Computed values

HSE06@PBE predicts that a neutral Cd-on-Sr antisite in Na2SrCdSb2 (Pmc21) (24-atom cell) has a calculated largest spacing between adjacent energy levels near the Fermi level of 0.646 eV and a calculated electronic gap between occupied and empty levels of 0.646 eV.